Relaxed structures from a DFT study of these cases:
- a 2-atom Nb cluster on α-cristobalite SiO2(101) with 4.9 F per nm²
- a single Nb adatom on α-cristobalite SiO2(101) with 4.9 F per nm²
- a 3-atom Nb cluster on α-cristobalite SiO2(101) with 4.9 F per nm²
- a 4-atom Nb cluster on α-cristobalite SiO2(101) with 4.9 F per nm²
- a 5-atom Nb cluster on α-cristobalite SiO2(101) with 4.9 F per nm²
- a 6-atom Nb cluster on α-cristobalite SiO2(101) with 4.9 F per nm²

They can include metastable forms and reference structures, such as a clean host or a free molecule. Learned potentials proposed many of the starting structures, and made any amorphous part.

A slab (F8H8Nb4O56Si32), relaxed in r2SCAN+rVV10 with the first 40 atoms held:
108
Lattice="12.8567 0 0 -2.0524 12.6918 0 0 0 26.7" pbc="T T F"
H 7.08 2.814 2
H 3.353 5.987 2
H -0.375 9.16 2
H 8.755 12.333 2
H 1.73 0.184 2.474
H 10.859 3.357 2.474
H 7.132 6.53 2.474
H 3.405 9.703 2.474
O 5.86 1.102 3.332
O 2.133 4.275 3.332
O 11.262 7.448 3.332
O 7.535 10.621 3.332
Si 6.589 2.542 3.355
Si 2.862 5.715 3.355
Si -0.866 8.888 3.355
Si 8.264 12.061 3.355
Si 2.254 0.294 3.843
O 9.267 0.518 3.774
Si 11.383 3.467 3.843
O 5.539 3.691 3.774
Si 7.656 6.64 3.843
O 1.812 6.864 3.774
Si 3.929 9.813 3.843
O 10.941 10.037 3.774
O 0 2.816 3.898
O 9.129 5.989 3.898
O 5.402 9.162 3.898
O 1.675 12.335 3.898
Si 5.232 0.017 4.345
O 2.383 1.84 4.29
Si 1.505 3.19 4.345
O 11.512 5.013 4.29
Si 10.634 6.363 4.345
O 7.785 8.186 4.29
Si 6.907 9.536 4.345
O 4.058 11.359 4.29
O 7.806 2.578 4.414
O 4.078 5.75 4.414
O 0.351 8.923 4.414
O 9.48 12.096 4.414
Si 9.104 1.721 4.845
Si 5.372 4.893 4.842
Si 1.653 8.057 4.849
Si 10.777 11.238 4.847
O 10.409 2.675 4.867
O 6.687 5.832 4.861
O 2.943 9.03 4.858
O -0.775 12.193 4.867
O 5.272 0.649 5.834
O 1.526 3.819 5.835
O 10.678 7.016 5.824
O 6.941 10.181 5.825
O 8.906 1.166 6.348
O 5.152 4.274 6.32
O 1.499 7.392 6.306
O 10.562 10.668 6.344
Si 4.685 0.469 7.323
Si 0.954 3.617 7.325
O 9.314 5.362 7.291
Si 10.099 6.78 7.303
Si 6.338 9.979 7.313
O 0.184 2.197 7.374
O 5.527 8.613 7.387
O 1.784 11.793 7.373
O 3.727 1.727 7.664
O -0.06 4.811 7.706
O 9.055 7.95 7.693
O 5.387 11.239 7.665
Si 9.489 1.359 7.842
Si 5.791 4.565 7.772
Si 2.124 7.661 7.785
Si -1.703 10.854 7.838
O 7.226 3.789 7.88
O -0.245 10.194 7.943
O 10.946 0.682 7.959
O 3.583 7.027 7.967
O 2.167 9.264 7.986
O 6.038 6.116 8.059
O 9.664 2.926 8.23
O -1.565 12.413 8.237
Si 12.461 1.057 8.349
Si 8.726 4.223 8.252
Si 1.287 10.556 8.279
O 5.87 0.485 8.42
O 2.158 3.666 8.403
O 11.284 6.807 8.396
O 7.574 10.028 8.375
Si 4.999 7.635 8.627
Si 8.86 9.154 8.746
Si 3.496 2.868 8.772
Si -0.213 6.017 8.772
O 1.061 6.988 8.817
Si 5.157 12.361 8.79
O 8.47 0.671 8.878
O 4.774 3.879 8.88
O 10.16 10.087 8.859
F 4.187 8.86 9.61
F 8.736 4.857 9.725
F 12.527 1.591 9.828
F 1.411 10.98 9.79
F 3.362 2.208 10.193
F -0.4 5.419 10.215
Nb 6.7 6.588 10.15
F 8.645 8.474 10.178
F 4.983 11.726 10.214
Nb 5.206 4.979 11.063
Nb 4.849 7.599 11.398
Nb 3.438 5.986 12.064

A slab (F8H8Nb4O56Si32), relaxed in r2SCAN+rVV10 with the first 40 atoms held:
108
Lattice="12.8567 0 0 -2.0524 12.6918 0 0 0 26.7" pbc="T T F"
H 7.08 2.814 2
H 3.353 5.987 2
H -0.375 9.16 2
H 8.755 12.333 2
H 1.73 0.184 2.474
H 10.859 3.357 2.474
H 7.132 6.53 2.474
H 3.405 9.703 2.474
O 5.86 1.102 3.332
O 2.133 4.275 3.332
O 11.262 7.448 3.332
O 7.535 10.621 3.332
Si 6.589 2.542 3.355
Si 2.862 5.715 3.355
Si -0.866 8.888 3.355
Si 8.264 12.061 3.355
Si 2.254 0.294 3.843
O 9.267 0.518 3.774
Si 11.383 3.467 3.843
O 5.539 3.691 3.774
Si 7.656 6.64 3.843
O 1.812 6.864 3.774
Si 3.929 9.813 3.843
O 10.941 10.037 3.774
O 0 2.816 3.898
O 9.129 5.989 3.898
O 5.402 9.162 3.898
O 1.675 12.335 3.898
Si 5.232 0.017 4.345
O 2.383 1.84 4.29
Si 1.505 3.19 4.345
O 11.512 5.013 4.29
Si 10.634 6.363 4.345
O 7.785 8.186 4.29
Si 6.907 9.536 4.345
O 4.058 11.359 4.29
O 7.806 2.578 4.414
O 4.078 5.75 4.414
O 0.351 8.923 4.414
O 9.48 12.096 4.414
Si 9.106 1.723 4.843
Si 1.65 8.064 4.841
Si 10.782 11.239 4.847
O 10.407 2.678 4.867
Si 5.369 4.886 4.856
O 6.678 5.842 4.865
O 2.953 9.021 4.866
O -0.773 12.193 4.865
O 5.292 0.643 5.837
O 1.496 3.854 5.803
O 10.654 6.988 5.838
O 6.947 10.164 5.834
O 8.928 1.135 6.336
O 5.135 4.296 6.337
O 1.443 7.473 6.326
O 10.607 10.653 6.343
Si 4.629 0.482 7.301
Si 1.021 3.646 7.328
Si 10.086 6.756 7.329
O 5.624 8.465 7.321
Si 6.366 9.896 7.31
O 1.795 11.744 7.294
O 0.239 2.22 7.41
O 9.309 5.34 7.36
O 3.691 1.707 7.667
O -0.049 4.813 7.694
O 9.063 7.949 7.707
O 5.313 11.069 7.677
Si 9.505 1.328 7.834
Si 5.716 4.431 7.84
Si 2.043 7.679 7.811
Si -1.689 10.855 7.847
O 7.208 3.793 7.871
O 3.502 7.01 7.927
O 10.984 0.703 7.974
O -0.225 10.189 8.019
O 2.21 9.257 8.141
O 5.896 6.001 8.229
O -1.537 12.415 8.224
O 9.612 2.881 8.254
O 2.272 3.761 8.299
Si 8.694 4.202 8.317
Si 5.024 7.344 8.313
Si 1.31 10.577 8.278
O 5.825 0.366 8.435
Si 12.508 1.072 8.357
O 11.285 6.801 8.407
O 7.552 9.961 8.402
Si 5.153 12.264 8.737
O 8.482 0.537 8.807
Si -0.233 5.982 8.783
O 1.028 6.984 8.848
Si 8.879 9.13 8.791
O 10.151 10.11 8.848
O 4.795 3.689 8.929
Si 3.338 2.684 9.031
F 8.687 4.743 9.797
F 5.098 7.911 9.782
F 1.525 11.109 9.77
F 12.572 1.555 9.863
F -0.412 5.362 10.215
F 8.685 8.516 10.22
F 4.938 11.652 10.183
Nb 4.69 0.622 10.831
Nb 4.919 3.117 11.241
Nb 2.738 2.011 11.424
Nb 4.658 1.467 13.196
F 2.648 1.64 13.573

A slab (F8H8Nb4O56Si32, net moment 2 μB), relaxed in PBEsol with the first 40 atoms held:
108
Lattice="12.8567 0 0 -2.0524 12.6918 0 0 0 26.7" pbc="T T F"
H 7.08 2.814 2
H 3.353 5.987 2
H -0.375 9.16 2
H 8.755 12.333 2
H 1.73 0.184 2.474
H 10.859 3.357 2.474
H 7.132 6.53 2.474
H 3.405 9.703 2.474
O 5.86 1.102 3.332
O 2.133 4.275 3.332
O 11.262 7.448 3.332
O 7.535 10.621 3.332
Si 6.589 2.542 3.355
Si 2.862 5.715 3.355
Si -0.866 8.888 3.355
Si 8.264 12.061 3.355
Si 2.254 0.294 3.843
O 9.267 0.518 3.774
Si 11.383 3.467 3.843
O 5.539 3.691 3.774
Si 7.656 6.64 3.843
O 1.812 6.864 3.774
Si 3.929 9.813 3.843
O 10.941 10.037 3.774
O 0 2.816 3.898
O 9.129 5.989 3.898
O 5.402 9.162 3.898
O 1.675 12.335 3.898
Si 5.232 0.017 4.345
O 2.383 1.84 4.29
Si 1.505 3.19 4.345
O 11.512 5.013 4.29
Si 10.634 6.363 4.345
O 7.785 8.186 4.29
Si 6.907 9.536 4.345
O 4.058 11.359 4.29
O 7.806 2.578 4.414
O 4.078 5.75 4.414
O 0.351 8.923 4.414
O 9.48 12.096 4.414
Si 9.106 1.722 4.847
O 10.413 2.677 4.884
Si 5.375 4.886 4.867
O 6.684 5.847 4.88
Si 1.653 8.063 4.856
O 2.959 9.025 4.883
Si 10.782 11.238 4.857
O -0.766 12.192 4.884
O 1.539 3.843 5.824
O 10.674 6.992 5.844
O 6.949 10.168 5.844
O 5.258 0.587 5.866
O 8.883 1.138 6.341
O 5.175 4.301 6.366
O 1.461 7.483 6.358
O 10.585 10.648 6.355
Si 4.76 0.485 7.408
Si 1.094 3.632 7.369
O 9.4 5.303 7.386
Si 10.146 6.737 7.353
O 5.683 8.462 7.375
Si 6.431 9.893 7.35
O 0.338 2.198 7.453
O 1.955 11.75 7.628
O 11.092 0.664 7.72
O 3.798 1.71 7.742
O 0.005 4.785 7.744
Si 9.616 1.304 7.779
Si 2.096 7.654 7.844
O 9.091 7.899 7.757
Si -1.646 10.825 7.843
O 5.372 11.048 7.782
O 7.29 3.776 7.878
Si 5.806 4.443 7.857
O 3.562 6.976 7.915
O -0.163 10.162 7.896
O 9.723 2.849 8.25
O 2.271 9.222 8.241
O 2.36 3.796 8.348
Si 8.786 4.16 8.345
O 5.992 6.012 8.259
O -1.492 12.369 8.283
O 6.073 0.528 8.395
Si 12.546 1.036 8.353
O 11.363 6.816 8.418
Si 5.074 7.331 8.355
O 7.649 9.972 8.413
Si 1.322 10.511 8.412
O 8.714 0.479 8.847
Si -0.178 5.964 8.829
Si 8.947 9.1 8.832
Si 5.305 12.318 8.766
O 1.107 6.943 8.906
O 10.259 10.036 8.888
Si 3.405 2.695 9.035
O 4.87 3.722 8.963
F 2.002 1.618 9.519
F 8.783 4.675 9.842
F 5.101 7.872 9.843
F 12.28 1.481 9.851
F 1.235 10.805 9.998
F -0.396 5.371 10.276
F 8.72 8.519 10.28
F 5.065 11.835 10.279
Nb 4.862 3.136 11.131
Nb 5.439 0.821 11.291
Nb 2.923 1.73 11.468
Nb 1.673 12.241 11.95

A slab (F8H8Nb4O56Si32, net moment 2 μB), relaxed in rev-vdW-DF2 with the first 40 atoms held:
108
Lattice="12.8567 0 0 -2.0524 12.6918 0 0 0 26.7" pbc="T T F"
H 7.08 2.814 2
H 3.353 5.987 2
H -0.375 9.16 2
H 8.755 12.333 2
H 1.73 0.184 2.474
H 10.859 3.357 2.474
H 7.132 6.53 2.474
H 3.405 9.703 2.474
O 5.86 1.102 3.332
O 2.133 4.275 3.332
O 11.262 7.448 3.332
O 7.535 10.621 3.332
Si 6.589 2.542 3.355
Si 2.862 5.715 3.355
Si -0.866 8.888 3.355
Si 8.264 12.061 3.355
Si 2.254 0.294 3.843
O 9.267 0.518 3.774
Si 11.383 3.467 3.843
O 5.539 3.691 3.774
Si 7.656 6.64 3.843
O 1.812 6.864 3.774
Si 3.929 9.813 3.843
O 10.941 10.037 3.774
O 0 2.816 3.898
O 9.129 5.989 3.898
O 5.402 9.162 3.898
O 1.675 12.335 3.898
Si 5.232 0.017 4.345
O 2.383 1.84 4.29
Si 1.505 3.19 4.345
O 11.512 5.013 4.29
Si 10.634 6.363 4.345
O 7.785 8.186 4.29
Si 6.907 9.536 4.345
O 4.058 11.359 4.29
O 7.806 2.578 4.414
O 4.078 5.75 4.414
O 0.351 8.923 4.414
O 9.48 12.096 4.414
Si 9.103 1.719 4.853
O 10.415 2.675 4.893
Si 5.374 4.884 4.872
O 6.686 5.847 4.89
Si 1.651 8.06 4.863
O 2.96 9.024 4.893
Si 10.779 11.235 4.863
O -0.764 12.19 4.894
O 1.54 3.85 5.825
O 10.676 7.005 5.843
O 6.956 10.181 5.842
O 5.26 0.607 5.864
O 8.866 1.12 6.342
O 5.166 4.281 6.366
O 1.453 7.462 6.36
O 10.57 10.629 6.357
O 9.4 5.278 7.348
Si 10.131 6.727 7.345
O 5.671 8.447 7.33
Si 6.414 9.886 7.338
Si 4.747 0.479 7.402
O 0.341 2.171 7.434
Si 1.079 3.622 7.367
O 1.942 11.732 7.583
O 11.087 0.624 7.703
O -0.028 4.763 7.745
Si 9.611 1.273 7.78
O 3.777 1.694 7.762
Si 2.096 7.626 7.847
O 9.057 7.875 7.755
Si -1.651 10.794 7.846
O 5.341 11.033 7.769
O 7.293 3.743 7.875
Si 5.81 4.425 7.855
O 3.564 6.941 7.915
O -0.166 10.123 7.883
O 9.734 2.823 8.246
O 6.014 6.002 8.24
O 2.28 9.201 8.235
Si 12.542 1.009 8.336
Si 8.795 4.139 8.325
Si 5.083 7.316 8.33
O -1.486 12.342 8.287
O 6.049 0.512 8.41
O 2.333 3.793 8.365
O 11.34 6.804 8.428
O 7.622 9.955 8.422
Si 1.323 10.492 8.388
O 8.7 0.453 8.85
Si -0.2 5.946 8.835
Si 8.922 9.078 8.837
Si 5.283 12.295 8.772
O 1.097 6.918 8.907
O 10.246 10.005 8.889
Si 3.395 2.7 9.049
O 4.865 3.725 8.969
F 1.994 1.601 9.544
F 12.265 1.474 9.832
F 8.8 4.682 9.819
F 5.123 7.882 9.816
F 1.241 10.819 9.971
F -0.415 5.343 10.284
F 8.694 8.487 10.287
F 5.045 11.794 10.283
Nb 4.839 3.162 11.181
Nb 5.433 0.836 11.388
Nb 2.894 1.736 11.518
Nb 1.651 12.236 12.025

A slab (F8H8Nb4O56Si32), relaxed in PBEsol with the first 40 atoms held:
108
Lattice="12.8567 0 0 -2.0524 12.6918 0 0 0 26.7" pbc="T T F"
H 7.08 2.814 2
H 3.353 5.987 2
H -0.375 9.16 2
H 8.755 12.333 2
H 1.73 0.184 2.474
H 10.859 3.357 2.474
H 7.132 6.53 2.474
H 3.405 9.703 2.474
O 5.86 1.102 3.332
O 2.133 4.275 3.332
O 11.262 7.448 3.332
O 7.535 10.621 3.332
Si 6.589 2.542 3.355
Si 2.862 5.715 3.355
Si -0.866 8.888 3.355
Si 8.264 12.061 3.355
Si 2.254 0.294 3.843
O 9.267 0.518 3.774
Si 11.383 3.467 3.843
O 5.539 3.691 3.774
Si 7.656 6.64 3.843
O 1.812 6.864 3.774
Si 3.929 9.813 3.843
O 10.941 10.037 3.774
O 0 2.816 3.898
O 9.129 5.989 3.898
O 5.402 9.162 3.898
O 1.675 12.335 3.898
Si 5.232 0.017 4.345
O 2.383 1.84 4.29
Si 1.505 3.19 4.345
O 11.512 5.013 4.29
Si 10.634 6.363 4.345
O 7.785 8.186 4.29
Si 6.907 9.536 4.345
O 4.058 11.359 4.29
O 7.806 2.578 4.414
O 4.078 5.75 4.414
O 0.351 8.923 4.414
O 9.48 12.096 4.414
Si 9.104 1.72 4.853
O 10.413 2.674 4.883
Si 5.375 4.886 4.867
O 6.684 5.846 4.881
Si 1.654 8.066 4.858
O 2.961 9.024 4.884
Si 10.782 11.238 4.857
O -0.766 12.191 4.885
O 5.292 0.637 5.833
O 1.546 3.811 5.844
O 10.666 6.983 5.848
O 6.937 10.166 5.847
O 8.875 1.137 6.348
O 5.154 4.306 6.363
O 1.455 7.519 6.373
O 10.586 10.639 6.353
Si 4.754 0.489 7.348
Si 10.126 6.709 7.35
Si 1.079 3.598 7.386
O 9.384 5.271 7.372
O 5.68 8.442 7.366
Si 6.415 9.882 7.351
O 0.292 2.178 7.455
O 1.934 11.741 7.463
O 3.786 1.715 7.668
O 0.013 4.78 7.741
O 11.044 0.65 7.778
Si 9.565 1.287 7.81
O 9.063 7.863 7.758
O 5.348 11.017 7.803
O 7.251 3.772 7.885
Si 5.762 4.43 7.865
O 3.535 7.006 7.947
Si 2.069 7.685 7.867
O -0.177 10.177 7.937
Si -1.672 10.813 7.851
O 6.039 0.493 8.349
O 9.67 2.83 8.29
Si 8.748 4.152 8.347
O 5.949 5.997 8.282
O 2.239 9.249 8.3
O -1.545 12.352 8.308
Si 12.508 1.029 8.379
O 2.303 3.717 8.425
O 11.338 6.785 8.422
Si 5.059 7.334 8.363
O 7.638 9.953 8.412
Si 1.321 10.57 8.363
Si -0.191 5.952 8.829
Si 8.926 9.068 8.828
Si 5.243 12.288 8.792
O 8.651 0.458 8.867
O 1.075 6.957 8.911
O 10.245 9.994 8.882
Si 3.382 2.6 9.039
O 4.823 3.71 8.963
F 2.062 1.463 9.49
F 8.739 4.701 9.834
F 5.107 7.887 9.848
F 12.286 1.493 9.874
F 1.313 11.085 9.905
F -0.4 5.358 10.276
F 8.699 8.492 10.279
F 4.986 11.778 10.29
Nb 3.665 0.696 10.879
Nb 4.774 3.172 11.16
Nb 6.002 1.169 11.76
Nb 3.963 1.623 13.07

A slab (F8H8Nb4O56Si32), relaxed in rev-vdW-DF2 with the first 40 atoms held:
108
Lattice="12.8567 0 0 -2.0524 12.6918 0 0 0 26.7" pbc="T T F"
H 7.08 2.814 2
H 3.353 5.987 2
H -0.375 9.16 2
H 8.755 12.333 2
H 1.73 0.184 2.474
H 10.859 3.357 2.474
H 7.132 6.53 2.474
H 3.405 9.703 2.474
O 5.86 1.102 3.332
O 2.133 4.275 3.332
O 11.262 7.448 3.332
O 7.535 10.621 3.332
Si 6.589 2.542 3.355
Si 2.862 5.715 3.355
Si -0.866 8.888 3.355
Si 8.264 12.061 3.355
Si 2.254 0.294 3.843
O 9.267 0.518 3.774
Si 11.383 3.467 3.843
O 5.539 3.691 3.774
Si 7.656 6.64 3.843
O 1.812 6.864 3.774
Si 3.929 9.813 3.843
O 10.941 10.037 3.774
O 0 2.816 3.898
O 9.129 5.989 3.898
O 5.402 9.162 3.898
O 1.675 12.335 3.898
Si 5.232 0.017 4.345
O 2.383 1.84 4.29
Si 1.505 3.19 4.345
O 11.512 5.013 4.29
Si 10.634 6.363 4.345
O 7.785 8.186 4.29
Si 6.907 9.536 4.345
O 4.058 11.359 4.29
O 7.806 2.578 4.414
O 4.078 5.75 4.414
O 0.351 8.923 4.414
O 9.48 12.096 4.414
Si 9.101 1.717 4.859
O 10.415 2.672 4.894
Si 5.373 4.883 4.871
O 6.686 5.846 4.891
Si 1.652 8.063 4.864
O 2.962 9.023 4.894
Si 10.78 11.234 4.864
O -0.764 12.19 4.894
O 5.3 0.647 5.834
O 1.544 3.821 5.845
O 10.665 6.994 5.848
O 6.944 10.18 5.844
O 8.856 1.121 6.35
O 5.144 4.287 6.361
O 1.444 7.496 6.373
O 10.575 10.62 6.356
Si 4.74 0.481 7.343
O 9.377 5.253 7.342
Si 10.108 6.703 7.343
O 5.66 8.435 7.324
Si 6.394 9.882 7.339
O 0.285 2.152 7.429
Si 1.058 3.587 7.382
O 1.916 11.726 7.427
O 3.771 1.705 7.68
O -0.025 4.759 7.741
O 11.029 0.612 7.77
Si 9.55 1.26 7.815
O 9.027 7.847 7.754
O 5.315 11.015 7.779
O 7.248 3.739 7.884
Si 5.763 4.418 7.859
O 3.533 6.971 7.943
Si 2.067 7.659 7.869
O -0.183 10.145 7.939
Si -1.68 10.786 7.858
O 9.675 2.809 8.286
Si 8.75 4.135 8.332
O 5.97 5.992 8.26
Si 5.063 7.323 8.337
O 2.245 9.23 8.29
Si 1.322 10.553 8.348
O -1.546 12.331 8.31
O 5.998 0.474 8.384
Si 12.498 1.007 8.362
O 2.272 3.71 8.437
O 11.313 6.778 8.429
O 7.604 9.941 8.421
Si -0.216 5.936 8.834
Si 8.895 9.052 8.833
Si 5.213 12.264 8.804
O 8.624 0.442 8.874
O 1.064 6.931 8.911
O 10.224 9.971 8.885
Si 3.371 2.604 9.046
O 4.805 3.722 8.958
F 2.068 1.442 9.518
F 8.747 4.707 9.816
F 5.12 7.894 9.822
F 12.271 1.497 9.855
F 1.328 11.089 9.885
F -0.425 5.334 10.284
F 8.666 8.464 10.285
F 4.968 11.722 10.29
Nb 3.676 0.76 10.973
Nb 4.733 3.276 11.202
Nb 5.992 1.317 11.915
Nb 3.886 1.784 13.155

A slab (F8H8Nb5O56Si32, net moment 1 μB), relaxed in r2SCAN+rVV10 with the first 40 atoms held:
109
Lattice="12.8567 0 0 -2.0524 12.6918 0 0 0 26.7" pbc="T T F"
H 7.08 2.814 2
H 3.353 5.987 2
H -0.375 9.16 2
H 8.755 12.333 2
H 1.73 0.184 2.474
H 10.859 3.357 2.474
H 7.132 6.53 2.474
H 3.405 9.703 2.474
O 5.86 1.102 3.332
O 2.133 4.275 3.332
O 11.262 7.448 3.332
O 7.535 10.621 3.332
Si 6.589 2.542 3.355
Si 2.862 5.715 3.355
Si -0.866 8.888 3.355
Si 8.264 12.061 3.355
Si 2.254 0.294 3.843
O 9.267 0.518 3.774
Si 11.383 3.467 3.843
O 5.539 3.691 3.774
Si 7.656 6.64 3.843
O 1.812 6.864 3.774
Si 3.929 9.813 3.843
O 10.941 10.037 3.774
O 0 2.816 3.898
O 9.129 5.989 3.898
O 5.402 9.162 3.898
O 1.675 12.335 3.898
Si 5.232 0.017 4.345
O 2.383 1.84 4.29
Si 1.505 3.19 4.345
O 11.512 5.013 4.29
Si 10.634 6.363 4.345
O 7.785 8.186 4.29
Si 6.907 9.536 4.345
O 4.058 11.359 4.29
O 7.806 2.578 4.414
O 4.078 5.75 4.414
O 0.351 8.923 4.414
O 9.48 12.096 4.414
Si 9.103 1.721 4.84
Si 5.375 4.889 4.848
Si 1.65 8.063 4.843
Si 10.777 11.24 4.842
O 10.407 2.674 4.866
O 6.677 5.85 4.862
O 2.951 9.024 4.867
O -0.772 12.188 4.867
O 5.234 0.619 5.844
O 1.541 3.824 5.825
O 10.682 7.002 5.829
O 6.952 10.179 5.829
O 8.897 1.128 6.326
O 5.195 4.283 6.327
O 1.468 7.464 6.329
O 10.563 10.652 6.329
O 9.458 5.256 7.32
Si 10.172 6.7 7.328
O 5.712 8.463 7.34
Si 6.46 9.888 7.333
Si 4.793 0.47 7.391
O 0.398 2.125 7.438
Si 1.11 3.575 7.362
O 2.029 11.713 7.576
O 11.108 0.646 7.686
O -0.132 10.159 7.748
Si 9.631 1.274 7.76
O 3.813 1.643 7.82
O 7.324 3.779 7.819
Si 5.845 4.439 7.798
O 0.013 4.704 7.758
O 3.592 6.968 7.848
Si 2.116 7.614 7.801
O 9.106 7.828 7.769
Si -1.625 10.787 7.792
O 5.41 11.023 7.801
O 9.73 2.814 8.223
O 6.024 6.009 8.177
O 2.262 9.178 8.2
O 6.136 0.527 8.302
Si 12.561 0.985 8.318
O 2.364 3.726 8.34
Si 8.819 4.138 8.285
Si 5.102 7.314 8.283
Si 1.337 10.482 8.305
O -1.49 12.316 8.277
O 11.4 6.765 8.373
O 7.701 9.937 8.361
Si 5.319 12.317 8.743
O 8.742 0.443 8.825
Si -0.153 5.916 8.8
O 1.145 6.871 8.846
Si 8.981 9.06 8.798
O 10.317 9.956 8.825
O 4.888 3.747 8.879
Si 3.466 2.706 9.047
F 2.072 1.598 9.686
F 12.303 1.449 9.8
F 8.828 4.691 9.758
F 5.114 7.827 9.775
F 1.159 10.798 9.867
F 5.046 11.814 10.243
F -0.37 5.363 10.253
F 8.745 8.523 10.252
Nb 4.519 3.875 11.136
Nb 3.228 1.555 11.49
Nb 5.663 0.164 11.896
Nb 1.666 11.938 11.925
Nb 5.698 2.596 12.414

A slab (F8H8Nb5O56Si32, net moment 1 μB), relaxed in r2SCAN+rVV10 with the first 40 atoms held:
109
Lattice="12.8567 0 0 -2.0524 12.6918 0 0 0 26.7" pbc="T T F"
H 7.08 2.814 2
H 3.353 5.987 2
H -0.375 9.16 2
H 8.755 12.333 2
H 1.73 0.184 2.474
H 10.859 3.357 2.474
H 7.132 6.53 2.474
H 3.405 9.703 2.474
O 5.86 1.102 3.332
O 2.133 4.275 3.332
O 11.262 7.448 3.332
O 7.535 10.621 3.332
Si 6.589 2.542 3.355
Si 2.862 5.715 3.355
Si -0.866 8.888 3.355
Si 8.264 12.061 3.355
Si 2.254 0.294 3.843
O 9.267 0.518 3.774
Si 11.383 3.467 3.843
O 5.539 3.691 3.774
Si 7.656 6.64 3.843
O 1.812 6.864 3.774
Si 3.929 9.813 3.843
O 10.941 10.037 3.774
O 0 2.816 3.898
O 9.129 5.989 3.898
O 5.402 9.162 3.898
O 1.675 12.335 3.898
Si 5.232 0.017 4.345
O 2.383 1.84 4.29
Si 1.505 3.19 4.345
O 11.512 5.013 4.29
Si 10.634 6.363 4.345
O 7.785 8.186 4.29
Si 6.907 9.536 4.345
O 4.058 11.359 4.29
O 7.806 2.578 4.414
O 4.078 5.75 4.414
O 0.351 8.923 4.414
O 9.48 12.096 4.414
Si 9.104 1.72 4.847
Si 5.373 4.892 4.843
Si 1.646 8.06 4.846
Si 10.781 11.242 4.837
O 10.408 2.672 4.865
O 6.678 5.847 4.864
O 2.951 9.018 4.864
O -0.771 12.192 4.866
O 5.266 0.641 5.835
O 1.54 3.821 5.828
O 10.687 6.982 5.833
O 6.949 10.155 5.844
O 8.906 1.122 6.333
O 5.152 4.306 6.327
O 1.426 7.459 6.321
O 10.583 10.664 6.33
Si 4.719 0.395 7.33
Si 0.996 3.654 7.341
Si 10.177 6.746 7.343
O 5.62 8.451 7.304
Si 6.363 9.879 7.32
O 0.231 2.221 7.405
O 9.405 5.331 7.411
O 1.913 11.659 7.363
O 3.683 1.557 7.732
O 0.036 4.869 7.715
O 9.102 7.929 7.67
O 5.325 11.039 7.729
Si 9.508 1.287 7.826
O 7.287 3.825 7.788
Si 5.81 4.457 7.796
Si 2.03 7.607 7.808
Si -1.659 10.866 7.807
O 10.995 0.66 7.893
O 3.513 6.95 7.859
O -0.205 10.18 7.913
O 5.93 6.012 8.226
O 2.216 9.183 8.173
O -1.511 12.419 8.211
Si 12.492 1.06 8.331
O 9.604 2.824 8.274
Si 8.765 4.19 8.345
Si 5.012 7.326 8.283
Si 1.321 10.502 8.303
O 5.941 0.427 8.384
O 2.252 3.647 8.366
O 11.368 6.893 8.417
O 7.555 9.894 8.426
Si 8.925 9.12 8.72
O 8.553 0.465 8.833
Si 3.528 2.774 8.783
O 4.859 3.675 8.838
O 10.183 10.111 8.818
Si 5.18 12.249 8.79
O 1.089 6.885 8.881
Si -0.351 5.792 9.049
F 11.18 4.607 9.514
F 12.514 1.53 9.834
F 8.562 4.708 9.818
F 5.031 7.89 9.755
F 1.371 11.011 9.809
F 3.302 2.184 10.222
F 8.879 8.462 10.186
F 4.958 11.656 10.226
Nb 11.098 7.664 11.023
Nb 1.041 6.903 11.15
Nb -0.714 5.355 11.51
Nb 0.084 9.162 11.688
Nb -0.636 7.437 13.288
